First-principles data

gas-phase proton-transfer reaction NbF2I3 + HI → NbFI4 + HF | ωB97X-D3(BJ) | Nb-I distance (new bond in the first product) 2.59 Å | Nb-I Mayer bond order (new bond in the first product) 1.25 | Hirshfeld charge on the Nb in the first product 0.56 e | H-F distance (new bond in the second product) 0.93 Å | H-F Mayer bond order (new bond in the second product) 0.97